compound & system & functional & remark & result \\
\hline
Nb adatom on free-standing 1H-WS$_{2}$ monolayer with a W monovacancy & where it lands & r2SCAN+rVV10 & - & q$_{Bader}$(Nb) 1.69 e; Hirshfeld magnetic moment of Nb 0.11 μ_B; total magnetic moment 1 μ_B; distance of closest approach between Nb and S atoms 2.44 Å; distance of closest approach between Nb and W atoms 3.16 Å \\
the aqueous cleavage of the Si-O bond of Si(OH)3-OGe(OH)3 (a cluster model of SiGe's oxide) by HF2⁻ & 3 further explicit waters, etchant at 1 mol/L, associative path & LC-ωPBE-D3(BJ)/SMD//B3LYP-D4 & this method missed its lab check & ΔG of the product complex vs. separated reactants (25 °C) 0.3 kJ/mol \\
(111)-oriented TiN with one NH on every N site of the next growth layer & - & r2SCAN ΔSCF on r2SCAN+rVV10 geometries & its lab check passed, but had no case like this; an idealized termination & BE(N 1s, bulk interior) rel. to E$_{F}$, calibrated to one expt. line 397.22 eV \\
amorphous multicomponent oxide with In, Ga and Zn cations in a mole ratio of 10:1:1 & O atom (bonded to 4 In at 2.10 to 2.32 Å), defect-free, quenched sample 2 & HSE06 on r2SCAN geometries & such values missed their lab check; a learned potential made the glass & ¹⁷O quadrupolar coupling constant C_Q -1.06 MHz \\